compound & symmetry & system & theory & remark & result \\
\hline
Ni4Au & R-3m & at 4 GPa & DFT-HSE06 & doubtful: the cell isn't fully relaxed & calculated E_gap 0.00 eV \\
tetragonal MgLiAgTiSe4 & I-4 & - & r2SCAN+D3(BJ)-ATM & - & calculated E_gap 1.50 eV \\
orthorhombic SbAsS3 & Pmn2_1 & - & PET-OMAD-S+D3(BJ) (machine-learned potential) & - & frequency of the lowest Γ-point optical mode (negative values denote imaginary frequencies) 17.62 cm^-1 \\
cubic Y2CuAu & Fm-3m & - & DFT-PBEsol & - & cell volume per atom 21.3 Å3/atom \\
cubic Ge6SiO8 & F-43m & - & DFT-r2SCAN & without LO-TO splitting & highest phonon wavenumber at q = 0 (without LO–TO splitting) 868 cm^-1 \\
trigonal Au2In2Sb & P-3m1 & -4.5% uniaxial strain along [11-20] & DFT-PBEsol & - & cell volume per atom 23.4 Å3/atom \\
rhombohedral Cu3VSe3Te & R3m & - & DFT-r2SCAN & - & cell volume per atom 22.7 Å3/atom \\
tetragonal CaPb4Se5 & I4/m & - & DFT-r2SCAN & - & directional harmonic mean hole mass ⟨1/mh*⟩⁻¹ 0.296 m_0; highest Γ-point phonon frequency of the simulation cell 175.5 cm^-1 \\
trigonal SnSiGe2 & P3m1 & - & DFT-PBEsol & - & cell volume per atom 24.7 Å3/atom \\
monoclinic Sn2ZnO2Cl2 & C2/m & - & DFT (LDA) & - & directional harmonic mean hole mass ⟨1/mh*⟩⁻¹ 0.831 m_0 \\
ScIn2AlN4 & Amm2 & - & PBEsol on HSE06 bands with spin–orbit coupling & - & orientation-averaged electron mobility at 300 K 990.0 cm²/Vs; direction-averaged hole drift mobility at 300 K 18.35 cm²/Vs \\
monoclinic C3BrN & P2_1/m & - & r2SCAN+rVV10+SOC & doubtful: it relaxed to a cell whose proportions differ from the given one's by over 8% & calculated E_gap 3.69 eV \\